SiO2(101) (α-cristobalite, NH2 coverage 4.9 nm⁻²), reaction N-H* + Hf(MeCp)2Me(OMe) → N-Hf(MeCp)2(OMe)* + CH4 (Hf(MeCp)2Me(OMe) = methoxo(methyl)bis(methylcyclopentadienyl)hafnium), simulation cell cross-section 1.63 nm² by r2SCAN+rVV10 (remark: the slab has a lower form; the surface is metastable, as it has a lower form) → length of the new Hf-N bond in the product 2.10 Å